Calculated properties

Calculations on lutetium copper oxide (Lu3CuO6) [P-1] ([100] axis strained by +3%, remaining dimensions unchanged) with hybrid DFT (HSE06) (remark: without LO-TO splitting) yield a highest optical phonon frequency at Γ of 637 cm-1.